Simulation summary

Crystal & System & Functional & Remark & N vibrational frequency (lowest of three modes, frozen lattice) [cm^-1] & ν_mid(N) (middle of 3 modes, fixed host) [cm^-1] & Highest of the three N normal-mode frequencies in a rigid host [cm^-1] \\
\hline
N adsorbed on Si-terminated IrSi(011) & axes b < a < c, the most weakly bound atom of an adsorbed layer of 5.1 N atoms/nm² (4 per cell), with the others left on the surface, most stable site & rev-vdW-DF2 & the layer reconstructs the surface, and other reconstructions may be lower; metastable, as a structure with two adatoms bonded lies lower & 424 & 462 & 619 \\